Relaxed structures from a DFT study of these cases:
- an N vacancy with added 2 H near the interface of SiO2 on the polar faces of GaN
- an N vacancy near the interface of SiO2 on the polar faces of GaN

They can include metastable forms and reference structures, such as a clean host or a free molecule. Learned potentials proposed many of the starting structures, and made any amorphous part.

A periodic cell (Ga79H8N74O73Si33, charge -1), relaxed in HSE06:
267
Lattice="11.4786 0 0 -0.4415 11.4701 0 0.483 -0.349 25.1699" pbc="T T T"
N 2.3 8.877 0.435
N 8.457 7.237 0.496
N 4.593 11.14 0.6
N 9.376 4.212 0.688
N 6.246 4.908 0.737
N 3.225 5.759 0.708
N 0.117 6.505 0.711
N 5.41 8.039 0.683
N 1.01 3.497 0.841
N 10.708 9.596 0.816
N 7.715 10.379 0.829
N 1.887 0.49 0.851
N 10.308 1.222 0.897
N 7.193 1.954 0.893
N 4.111 2.752 0.963
Ga 10.254 7.766 1.244
Ga 4.074 9.376 1.219
Ga 3.721 0.913 1.35
Ga 8.011 5.464 1.257
Ga 1.881 7.087 1.257
Ga 7.196 8.575 1.319
Ga 1.026 10.118 1.317
Ga 6.757 0.141 1.383
Ga 8.971 2.464 1.434
Ga 2.762 4.024 1.435
Ga 11.118 4.764 1.354
Ga 4.997 6.23 1.37
Ga 0.558 1.735 1.494
Ga 5.879 3.217 1.527
Ga 9.448 10.921 1.48
N 8.055 5.528 3.239
N 1.903 7.075 3.227
N 10.25 7.808 3.222
N 4.094 9.346 3.212
N 6.749 0.151 3.337
N 3.683 0.922 3.322
N 11.14 4.749 3.301
N 4.987 6.285 3.306
N 7.186 8.567 3.263
N 1.026 10.101 3.266
N 0.578 1.71 3.407
N 8.944 2.473 3.379
N 5.869 3.225 3.435
N 2.764 4.009 3.363
N 9.407 10.881 3.395
Ga 1.913 0.413 3.948
Ga 3.216 5.803 3.946
Ga 0.123 6.549 3.877
Ga 8.505 7.293 3.924
Ga 5.416 8.077 3.926
Ga 2.35 8.84 3.92
Ga 10.738 9.58 3.921
Ga 10.28 1.204 4.013
Ga 7.188 1.929 4.012
Ga 4.085 2.712 4
Ga 0.993 3.507 3.992
Ga 9.369 4.276 3.961
Ga 6.318 5.031 3.985
Ga 7.63 10.342 3.966
Ga 4.544 11.108 3.959
N 0.139 6.541 5.825
N 1.902 0.424 5.888
N 10.275 1.202 5.949
N 7.172 1.94 5.944
N 4.084 2.725 5.943
N 0.991 3.495 5.917
N 9.364 4.285 5.904
N 6.31 5.036 5.927
N 3.23 5.795 5.886
N 8.512 7.312 5.869
N 5.432 8.074 5.893
N 2.356 8.846 5.872
N 10.748 9.61 5.854
N 7.626 10.345 5.911
N 4.548 11.115 5.918
Ga 3.655 0.923 6.544
Ga 0.587 1.699 6.545
Ga 8.935 2.495 6.537
Ga 2.75 4.024 6.541
Ga 11.141 4.774 6.525
Ga 1.893 7.059 6.503
Ga 10.295 7.825 6.477
Ga 1.024 10.117 6.525
Ga 9.4 10.854 6.523
Ga 6.759 0.15 6.578
Ga 5.865 3.25 6.561
Ga 8.059 5.564 6.609
Ga 4.983 6.298 6.579
Ga 7.202 8.565 6.584
Ga 4.115 9.333 6.569
N 1.912 7.056 8.429
N 10.346 7.857 8.368
N 6.769 0.154 8.537
N 3.653 0.931 8.489
N 0.591 1.686 8.492
N 8.911 2.501 8.46
N 5.853 3.259 8.507
N 2.717 4.034 8.47
N 11.126 4.755 8.46
N 4.981 6.289 8.542
N 7.214 8.559 8.538
N 4.127 9.334 8.539
N 1.049 10.142 8.471
N 9.399 10.856 8.461
N 8.038 5.582 8.56
Ga 10.246 1.207 8.999
Ga 4.048 2.759 9.045
Ga 0.134 6.558 9.042
Ga 7.168 1.97 9.139
Ga 0.962 3.489 9.14
Ga 9.35 4.282 9.136
Ga 2.312 8.816 9.102
Ga 10.767 9.611 9.098
Ga 4.544 11.152 9.12
Ga 1.908 0.424 9.188
Ga 6.286 5.024 9.245
Ga 3.197 5.795 9.175
Ga 5.473 8.043 9.201
Ga 7.668 10.324 9.189
Ga 8.649 7.363 9.312
N 10.187 1.225 10.881
N 3.956 2.771 10.923
N 0.094 6.562 10.932
N 2.301 8.815 11.04
N 10.807 9.639 11.045
N 7.114 1.958 11.092
N 0.873 3.439 11.106
N 9.286 4.27 11.064
N 3.149 5.788 11.094
N 4.511 11.162 11.112
N 1.915 0.434 11.245
N 5.386 8.067 11.218
N 7.704 10.304 11.165
N 6.154 4.942 11.274
Ga 10.119 7.797 11.411
Ga 4.036 9.358 11.428
Ga 0.424 1.61 11.601
Ga 11.075 4.832 11.638
Ga 9.523 10.922 11.636
Ga 6.777 0.161 11.719
Ga 3.711 1.065 11.711
Ga 8.908 2.454 11.692
Ga 5.674 3.103 11.707
Ga 2.654 4.009 11.753
Ga 1.78 7.027 11.788
Ga 7.909 5.354 11.94
Ga 1.038 10.061 11.862
Ga 4.832 6.271 11.952
H 7.587 7.029 12.137
Ga 7.079 8.626 12.054
H 9.645 7.784 12.893
O 10.917 0.244 13.155
O 4.834 2.075 13.196
H 2.652 3.905 13.278
H 1.682 7.009 13.31
O 11.094 5.171 13.407
O 6.646 0.009 13.488
O 9.034 2.028 13.453
O 8.412 5.054 13.616
O 1.504 9.777 13.599
O 4.74 6.317 13.788
O 7.155 9.033 13.804
Si 9.857 0.898 14.25
Si 9.822 5.271 14.357
Si 6.997 10.49 14.47
Si 4.907 2.454 14.796
O 8.466 11.154 14.782
O 6.083 3.586 14.895
O 3.18 8.081 14.916
Si 2.37 9.48 14.904
O 3.515 10.64 14.953
Si 3.893 6.645 15.124
O 9.742 6.663 15.23
O 3.455 2.982 15.256
O 2.727 5.513 15.355
O 10.675 1.561 15.479
O 9.94 4.119 15.468
O 5.277 1.245 15.785
O 6.06 10.389 15.797
O 0.936 3.467 15.857
Si 2.445 4.034 15.948
O 7.435 5.731 16.033
Si 4.639 11.126 16.011
Si 10.885 3.03 16.137
Si 6.821 4.219 16.199
O 1.503 9.532 16.256
Si 8.633 6.804 16.385
O 4.779 6.721 16.529
O 8.28 8.388 16.615
O 7.856 3.147 16.82
O 10.504 9.837 16.874
O 5.644 4.393 17.307
O 2.731 4.077 17.515
Si 9.031 9.543 17.478
Si 0.505 9.562 17.492
O 4.095 10.806 17.497
O 10.346 2.987 17.687
O 8.106 10.856 17.711
Si 5.299 5.884 17.841
O 9.175 6.345 17.847
Si 8.777 3.041 18.156
O 0.558 8.151 18.312
O 0.935 10.772 18.504
O 6.645 6.37 18.659
Si 2.792 4.833 18.914
O 4.113 5.778 18.938
Si 4.809 -0.236 19.03
Si 7.958 0.162 19.023
O 8.432 1.695 18.961
Si 8.171 5.888 19.036
O 9.379 9.082 19
O 6.374 0.079 19.141
O 8.373 4.278 19.138
O 1.489 5.763 19.146
O 4.008 1.142 19.322
Si 1.001 7.24 19.578
Si 1.167 -0.184 20.031
O 2.877 3.624 19.965
O 3.94 10.004 20.012
O 1.648 1.34 20.295
Si 3.111 2.072 20.303
O 2.263 7.957 20.282
Si 9.434 10.015 20.328
O 8.62 6.567 20.429
O 8.101 10.912 20.358
O 10.648 11.079 20.39
O 11.245 7.03 20.627
Si 2.809 9.319 20.951
O 1.583 10.367 21.041
Si 9.79 7.296 21.272
O 9.562 8.888 21.459
O 3.928 2.193 21.689
O 5.351 0.057 22.338
O 3.224 8.931 22.477
Si 4.825 1.488 22.81
O 9.648 6.731 22.81
O 5.733 8.976 23.407
O 4.931 4.508 23.488
O 11.066 4.607 23.538
O 1.114 7.666 23.526
O 6.03 2.262 23.571
O 9.794 2.252 23.601
O 8.361 4.418 23.625
O 2.338 5.069 23.553
O 1.127 1.202 23.736
O 6.979 6.588 23.652
O 7.789 -0.231 23.799
O 4.281 6.934 23.803
Si 2.281 8.715 23.796
O 8.337 8.659 23.8
Ga 5.604 10.715 23.778
O 9.909 10.677 23.822
Ga 0.77 5.91 23.926
Si 8.532 7.074 23.927
O 1.645 10.218 23.88
O 3.704 1.038 23.96
Si 9.793 3.787 24.038
Ga 6.603 4.022 23.961
Ga 10.858 0.915 24.097
Si 3.786 5.406 24.084
Si 5.74 7.578 24.087
Si 8.446 10.187 24.234
Si 2.314 0.294 24.267
H 7.645 1.571 25.04
H 1.506 3.092 24.99
H 11.139 9.37 24.972
H 4.677 2.422 25.119

A periodic cell (Ga79H8N74O73Si33, charge -1), relaxed in HSE06:
267
Lattice="11.4786 0 0 -0.4415 11.4701 0 0.483 -0.349 25.1699" pbc="T T T"
N 2.308 8.911 0.414
N 8.469 7.272 0.479
N 4.606 11.178 0.581
N 9.389 4.248 0.671
N 6.258 4.945 0.715
N 3.234 5.794 0.692
N 0.126 6.54 0.7
N 5.421 8.077 0.663
N 1.901 0.529 0.83
N 1.022 3.536 0.828
N 10.721 9.635 0.799
N 7.731 10.415 0.81
N 10.322 1.258 0.881
N 7.207 1.99 0.87
N 4.123 2.79 0.942
Ga 8.023 5.499 1.244
Ga 1.89 7.122 1.245
Ga 10.267 7.805 1.232
Ga 4.085 9.413 1.2
Ga 3.734 0.952 1.334
Ga 11.129 4.801 1.348
Ga 7.209 8.612 1.305
Ga 1.039 10.157 1.303
Ga 6.772 0.18 1.366
Ga 8.985 2.501 1.419
Ga 2.774 4.061 1.424
Ga 5.009 6.266 1.352
Ga 0.572 1.774 1.48
Ga 5.893 3.253 1.506
Ga 9.462 10.958 1.468
N 8.072 5.568 3.223
N 1.914 7.116 3.21
N 10.265 7.849 3.208
N 7.204 8.607 3.244
N 4.108 9.385 3.187
N 6.768 0.194 3.316
N 3.698 0.964 3.302
N 11.155 4.792 3.294
N 5.002 6.325 3.284
N 1.042 10.143 3.25
N 0.595 1.755 3.392
N 8.963 2.516 3.36
N 5.887 3.265 3.411
N 2.779 4.051 3.35
N 9.427 10.925 3.382
Ga 1.928 0.456 3.934
Ga 3.232 5.848 3.931
Ga 0.137 6.594 3.873
Ga 8.521 7.333 3.913
Ga 5.432 8.117 3.907
Ga 2.366 8.879 3.903
Ga 10.754 9.618 3.911
Ga 7.647 10.382 3.949
Ga 4.56 11.148 3.934
Ga 10.298 1.25 4
Ga 7.207 1.974 3.996
Ga 4.105 2.755 3.981
Ga 1.009 3.552 3.986
Ga 9.384 4.317 3.954
Ga 6.334 5.072 3.968
N 0.152 6.594 5.822
N 2.376 8.887 5.849
N 10.768 9.651 5.843
N 1.919 0.471 5.874
N 10.3 1.257 5.936
N 7.199 1.992 5.926
N 4.109 2.772 5.92
N 1.009 3.548 5.913
N 9.382 4.327 5.895
N 6.33 5.079 5.904
N 3.247 5.848 5.866
N 8.53 7.352 5.855
N 5.453 8.115 5.864
N 7.65 10.391 5.89
N 4.566 11.158 5.884
Ga 6.775 0.199 6.539
Ga 3.681 0.969 6.517
Ga 0.61 1.749 6.536
Ga 8.958 2.542 6.541
Ga 5.889 3.299 6.549
Ga 2.78 4.077 6.516
Ga 11.152 4.831 6.519
Ga 1.911 7.106 6.503
Ga 10.301 7.871 6.487
Ga 4.138 9.372 6.547
Ga 1.051 10.156 6.505
Ga 9.427 10.908 6.496
Ga 8.074 5.606 6.603
Ga 5.007 6.342 6.565
Ga 7.218 8.606 6.57
N 2.759 4.091 8.44
N 1.925 7.105 8.432
N 10.335 7.911 8.385
N 1.081 10.182 8.447
N 9.438 10.925 8.429
N 6.784 0.208 8.485
N 3.684 0.981 8.458
N 0.625 1.75 8.498
N 8.941 2.545 8.475
N 5.881 3.303 8.495
N 11.132 4.826 8.458
N 8.053 5.618 8.547
N 5.011 6.322 8.511
N 7.231 8.615 8.511
N 4.152 9.373 8.496
Ga 10.281 1.256 9.002
Ga 4.077 2.808 9.025
Ga 1.953 0.458 9.141
Ga 7.18 2.004 9.119
Ga 1.003 3.589 9.08
Ga 0.138 6.632 9.052
Ga 2.36 8.866 9.104
Ga 10.793 9.668 9.069
Ga 7.691 10.39 9.096
Ga 4.568 11.179 9.079
Ga 9.358 4.339 9.159
Ga 3.237 5.852 9.167
Ga 5.5 8.072 9.232
Ga 6.31 5.074 9.255
Ga 8.608 7.403 9.358
N 10.288 1.286 10.919
N 3.99 2.811 10.907
N 0.929 3.581 11.044
N 0.087 6.654 10.956
N 2.356 8.876 11.044
N 10.874 9.738 11.003
N 7.777 10.526 11.046
N 4.531 11.188 11.049
N 7.138 1.973 11.084
N 9.298 4.297 11.106
N 3.177 5.828 11.084
N 1.961 0.494 11.233
N 5.409 8.043 11.151
N 6.191 4.972 11.286
Ga 0.56 1.769 11.393
Ga 10.163 7.947 11.448
Ga 4.155 9.347 11.419
H 7.508 9.606 11.398
Ga 8.937 2.47 11.629
Ga 11.078 4.911 11.605
Ga 9.583 10.975 11.649
Ga 6.759 0.178 11.698
Ga 3.769 1.092 11.667
Ga 5.713 3.153 11.666
Ga 2.715 4.076 11.737
Ga 1.831 7.087 11.766
Ga 1.096 10.106 11.838
Ga 4.893 6.365 11.925
Ga 7.935 5.518 11.994
Ga 8.514 7.669 13.123
O 4.906 2.018 13.161
O 10.638 0.034 13.312
H 2.665 3.854 13.254
H 1.696 6.985 13.285
O 11.054 5.176 13.412
O 6.124 11.11 13.389
O 8.918 2.032 13.45
O 1.409 9.705 13.593
H 8.576 3.47 13.843
O 8.498 4.478 13.831
O 4.698 6.316 13.788
O 7.483 8.891 13.94
Si 9.678 0.86 14.313
Si 9.88 5.163 14.452
Si 6.973 10.308 14.483
Si 4.948 2.338 14.768
O 6.099 3.49 14.928
Si 2.282 9.413 14.894
O 3.427 10.571 14.932
O 8.643 -0.194 14.974
O 9.459 6.66 15.044
O 3.066 7.997 14.999
Si 3.833 6.574 15.119
O 3.51 2.859 15.268
O 2.703 5.385 15.317
O 10.527 1.623 15.467
O 5.354 1.093 15.698
O 10.223 4.312 15.745
O 5.938 10.125 15.734
O 1.03 3.227 15.935
Si 2.5 3.912 15.954
O 7.321 5.699 16
Si 4.598 10.994 15.961
Si 10.951 2.968 16.246
Si 6.794 4.156 16.227
O 1.402 9.524 16.238
Si 8.491 6.773 16.377
O 4.71 6.603 16.546
O 8.199 8.348 16.642
O 7.945 3.175 16.796
O 10.41 9.812 16.87
O 5.653 4.301 17.364
O 2.807 4.041 17.512
Si 8.947 9.52 17.496
Si 0.424 9.555 17.482
O 4.058 10.766 17.468
O 7.995 10.808 17.731
O 10.374 2.868 17.776
O 9.134 6.275 17.775
Si 5.269 5.804 17.861
Si 8.791 2.995 18.183
O 0.495 8.146 18.306
O 0.848 10.774 18.483
O 6.638 6.314 18.64
Si 2.768 4.798 18.913
Si 4.732 -0.239 18.994
Si 7.873 0.131 19.042
O 8.359 1.661 18.957
O 4.116 5.706 18.994
Si 8.167 5.846 19.022
O 9.313 9.058 19.006
O 1.467 5.75 19.06
O 6.291 0.081 19.156
O 3.924 1.144 19.25
O 8.396 4.243 19.152
Si 0.982 7.215 19.543
Si 1.097 -0.22 20.028
O 2.752 3.591 19.965
O 3.848 10.023 19.99
O 2.264 7.906 20.234
O 1.621 1.278 20.34
Si 3.063 2.047 20.289
Si 9.375 10.003 20.33
O 8.632 6.558 20.386
O 8.025 10.877 20.371
O 10.566 11.093 20.364
O 11.244 6.996 20.61
Si 2.751 9.284 20.924
O 1.464 10.26 21.006
Si 9.791 7.282 21.256
O 9.564 8.874 21.445
O 3.949 2.191 21.627
O 5.348 0.072 22.326
O 3.199 8.918 22.439
Si 4.836 1.514 22.778
O 9.637 6.734 22.791
O 5.733 9.007 23.382
O 6.047 2.293 23.52
O 4.931 4.528 23.476
O 11.075 4.64 23.518
O 2.344 5.113 23.532
O 1.093 7.708 23.525
O 9.807 2.284 23.584
O 8.368 4.441 23.605
O 6.985 6.621 23.634
O 1.136 1.235 23.715
O 7.801 -0.204 23.775
O 4.294 6.961 23.785
Si 2.277 8.745 23.782
O 8.351 8.69 23.78
O 1.68 10.263 23.847
Ga 5.616 10.745 23.767
O 9.921 10.711 23.796
O 3.708 1.099 23.931
Ga 6.61 4.051 23.942
Ga 0.774 5.944 23.919
Si 8.537 7.104 23.916
Si 9.802 3.819 24.022
Ga 10.87 0.948 24.085
Si 3.793 5.438 24.071
Si 5.748 7.612 24.07
Si 2.329 0.337 24.249
Si 8.46 10.219 24.217
H 7.665 1.608 25.016
H 1.516 3.134 24.977
H 11.15 9.405 24.955
H 4.677 2.461 25.098

A periodic cell (Ga79H8N74O73Si33, charge +4, net moment 1 μB), relaxed in HSE06:
267
Lattice="11.4786 0 0 -0.4415 11.4701 0 0.483 -0.349 25.1699" pbc="T T T"
N 8.449 7.215 0.482
N 2.352 8.777 0.546
N 4.591 11.117 0.639
N 9.402 4.187 0.693
N 3.23 5.724 0.734
N 0.132 6.466 0.744
N 5.399 8.012 0.691
N 1.918 0.401 0.787
N 1.028 3.442 0.825
N 6.259 4.893 0.763
N 10.736 9.551 0.791
N 7.721 10.349 0.85
N 10.34 1.171 0.858
N 7.213 1.929 0.896
N 4.127 2.706 0.999
Ga 8.032 5.436 1.243
Ga 10.266 7.73 1.228
Ga 1.887 7.054 1.313
Ga 7.196 8.546 1.306
Ga 4.065 9.348 1.259
Ga 1.074 10.03 1.287
Ga 6.761 0.118 1.373
Ga 3.717 0.866 1.367
Ga 0.602 1.657 1.434
Ga 9.008 2.421 1.387
Ga 2.772 3.978 1.43
Ga 11.145 4.72 1.351
Ga 5.002 6.201 1.378
Ga 9.477 10.874 1.447
Ga 5.897 3.186 1.516
N 10.262 7.768 3.234
N 6.757 0.115 3.343
N 3.68 0.877 3.342
N 11.163 4.712 3.319
N 8.071 5.491 3.266
N 4.986 6.252 3.336
N 1.895 7.028 3.292
N 7.194 8.53 3.269
N 4.1 9.316 3.259
N 1.03 10.055 3.276
N 0.601 1.665 3.38
N 8.971 2.427 3.358
N 2.768 3.971 3.372
N 9.431 10.835 3.389
N 5.88 3.189 3.451
Ga 1.912 0.359 3.937
Ga 9.398 4.221 3.92
Ga 3.204 5.76 3.94
Ga 0.119 6.509 3.896
Ga 8.521 7.269 3.897
Ga 5.421 8.056 3.9
Ga 2.35 8.802 3.928
Ga 10.753 9.533 3.916
Ga 7.649 10.313 3.928
Ga 10.307 1.159 3.971
Ga 7.216 1.887 3.962
Ga 4.081 2.668 3.962
Ga 1.003 3.456 3.977
Ga 6.324 4.994 3.952
Ga 4.553 11.076 3.952
N 1.899 0.37 5.905
N 10.294 1.157 5.943
N 7.199 1.893 5.918
N 4.069 2.68 5.93
N 0.999 3.456 5.938
N 9.403 4.224 5.901
N 3.202 5.76 5.905
N 0.12 6.509 5.899
N 8.523 7.291 5.89
N 5.429 8.061 5.891
N 2.349 8.802 5.913
N 10.754 9.548 5.895
N 7.644 10.316 5.907
N 4.549 11.085 5.935
N 6.308 4.997 5.976
Ga 5.854 3.148 6.441
Ga 6.765 0.113 6.528
Ga 3.647 0.884 6.525
Ga 0.599 1.654 6.521
Ga 8.954 2.436 6.498
Ga 2.759 3.982 6.527
Ga 11.163 4.73 6.537
Ga 8.118 5.513 6.465
Ga 4.941 6.304 6.473
Ga 1.88 7.028 6.529
Ga 10.291 7.791 6.521
Ga 7.191 8.552 6.518
Ga 1.025 10.073 6.54
Ga 9.423 10.818 6.495
Ga 4.101 9.31 6.55
N 5.853 3.182 8.446
N 6.769 0.128 8.512
N 3.652 0.904 8.498
N 0.612 1.649 8.499
N 8.919 2.452 8.456
N 2.743 4.004 8.488
N 11.139 4.721 8.548
N 8.078 5.512 8.508
N 4.96 6.283 8.503
N 1.883 7.02 8.505
N 10.268 7.797 8.522
N 7.193 8.553 8.524
N 1.035 10.083 8.527
N 9.434 10.818 8.466
Ga 6.286 4.981 8.622
N 4.115 9.295 8.558
Ga 10.277 1.172 8.974
Ga 4.064 2.72 9.044
Ga 7.173 1.926 9.1
Ga 1.011 3.426 9.11
Ga 9.358 4.196 9.102
Ga 0.121 6.533 9.115
Ga 8.513 7.292 9.076
Ga 2.318 8.785 9.145
Ga 7.686 10.345 9.105
Ga 4.545 11.121 9.08
Ga 1.918 0.38 9.18
Ga 3.2 5.757 9.179
Ga 5.452 8.026 9.155
Ga 10.763 9.574 9.156
N 10.237 1.223 10.867
N 4.051 2.782 10.937
N 7.121 1.948 11.07
N 9.312 4.217 11.119
N 3.231 5.768 11.121
N 0.081 6.511 11.088
O 8.369 7.244 11.077
N 2.353 8.771 11.125
N 10.835 9.597 11.144
N 7.761 10.352 11.097
N 4.536 11.135 11.072
N 0.947 3.394 11.156
N 5.478 8.032 11.208
N 1.954 0.412 11.268
Ga 11.119 4.718 11.408
Ga 4.106 9.339 11.438
Ga 6.781 0.139 11.645
Ga 0.463 1.561 11.642
Ga 9.563 10.941 11.622
Ga 3.752 1.041 11.691
Ga 8.909 2.379 11.658
Ga 7.21 8.651 11.744
Ga 5.729 3.047 11.817
Ga 2.748 3.979 11.775
Ga 8.142 5.484 11.941
Ga 1.878 6.986 11.853
Ga 10.406 7.844 11.947
Ga 1.116 10.066 11.93
Ga 4.84 6.332 12.04
N 6.282 4.92 12.18
O 10.921 0.311 13.158
O 4.846 1.909 13.188
H 6.254 4.891 13.21
H 2.755 3.889 13.303
O 8.879 1.954 13.425
H 1.653 6.875 13.368
O 6.203 11.099 13.361
O 8.953 6.095 13.461
O 7.448 8.89 13.706
O 1.445 9.787 13.701
O 4.679 6.708 13.809
Si 9.826 0.931 14.23
H 7.878 8.187 14.211
Si 7.077 10.407 14.472
Si 4.913 2.287 14.789
O 6.071 3.452 14.826
O 8.497 11.12 14.766
O 10.134 4.221 14.921
Si 9.267 5.57 14.956
Si 2.312 9.496 15.012
O 3.626 10.452 14.984
Si 3.821 6.719 15.174
O 2.811 7.976 15.173
O 3.486 2.802 15.32
O 2.895 5.382 15.273
O 10.586 1.677 15.429
O 5.441 1.075 15.685
O 0.967 3.496 15.695
O 7.823 5.297 15.661
O 10.163 6.726 15.703
O 6.152 10.167 15.756
Si 10.884 3.184 15.936
Si 2.505 3.953 15.917
Si 4.749 10.984 16.022
Si 6.869 4.049 16.119
O 1.505 9.822 16.382
O 4.815 6.848 16.472
O 7.804 2.938 16.806
O 8.94 8.737 16.759
O 10.569 10.626 16.914
Si 9.976 7.533 17.086
O 5.742 4.53 17.154
O 10.283 3.34 17.447
O 2.666 4.076 17.49
Si 0.428 9.954 17.52
O 4.269 10.83 17.531
Si 9.171 10.128 17.582
Si 5.326 5.983 17.754
O 11.466 8.147 17.848
O 7.954 11.132 17.777
Si 8.783 3.145 18.099
O 9.384 6.54 18.148
O 6.68 6.534 18.485
Si 2.751 4.92 18.845
O 4.107 5.821 18.808
O 0.876 10.784 18.797
O 1.435 5.92 18.949
O 8.285 4.427 18.953
Si 8.124 6.03 19.041
O 9.639 9.628 19.044
Si 4.807 -0.083 19.056
O 8.61 1.878 19.065
Si 7.92 0.42 19.174
O 3.909 1.259 19.223
O 6.336 0.393 19.281
Si 0.767 7.324 19.359
O 1.905 8.37 19.719
O 2.815 3.771 19.954
O 3.897 10.122 19.957
Si 1.173 -0.042 20.32
Si 3.126 2.215 20.299
O 1.672 1.48 20.422
O 11.06 7.156 20.434
O 8.43 6.659 20.489
Si 9.455 10.287 20.523
O 8.085 11.122 20.462
O 11.114 -0.164 20.785
Si 2.726 9.358 20.781
O 1.649 10.481 21.226
Si 9.655 7.392 21.263
O 9.437 8.98 21.439
O 4.059 2.329 21.599
O 3.155 8.502 22.057
O 5.311 0.128 22.374
Si 4.83 1.589 22.802
O 9.605 6.806 22.782
O 5.5 8.991 23.435
O 4.992 4.716 23.483
O 11.053 4.678 23.524
O 1.151 0.734 23.577
O 9.908 2.257 23.599
O 6.027 2.363 23.573
O 2.329 4.991 23.583
O 6.894 6.587 23.635
O 1.253 7.653 23.583
O 8.395 4.457 23.656
Si 2.646 8.463 23.664
O 7.715 -0.255 23.843
O 8.174 8.634 23.815
O 2.482 10.108 23.806
O 9.83 10.618 23.789
Ga 5.517 10.743 23.811
O 3.655 1.241 23.925
O 4.083 7.05 23.863
Si 8.469 7.051 23.919
Ga 10.896 0.828 24.047
Si 9.832 3.792 24.034
Ga 6.619 4.087 23.965
Ga 0.799 5.919 23.956
Si 3.745 5.412 24.12
Si 5.676 7.595 24.104
Si 2.488 0.144 24.185
Si 8.379 10.16 24.249
H 11.167 9.293 24.942
H 7.644 1.548 25.042
H 1.553 3.095 24.973
H 4.671 2.359 25.153
